We ran r²SCAN on NaCuScCl5 [#15] and found that its effective mass m_n* for electrons 4° away from the c axis is 1.1 m0, its effective electron mass at 4° to the a* axis is 2.5 m0 and its electron effective mass m_e* along the b direction is 3.5 m0.
When ZnMoF6 [#148] is calculated with r²SCAN+U, the rate of change of the band gap with pressure is -10.0 meV/GPa, the calculated band gap volume deformation potential is 0.23 eV, the calculated V(∂E_g^dir/∂V) is 0.44 eV, the d ln μ/d ln V of the magnetic moment μ is 0.00 and the B is 23.4 GPa.